Calculated properties

With r2SCAN+rVV10, we obtain for Mo(CO)6 adsorbed on a full inhibitor layer of 3-hexyne (bound by hexyne → C6H9* + ½ H2; 3.4 per nm²), less one molecule per cell, on bare W(110) surface (cell footprint 1.48 nm²) (remark: the adsorbed molecule has taken so much charge that it has all but reacted) a shortest carbon–tungsten distance, from the molecule to the surface of 2.02 Å, a Δz of the precursor's Mo from the undisturbed layer's top heavy atom, positive above it of -1.6 Å and an adsorbate net charge from Bader analysis of -3.73 e.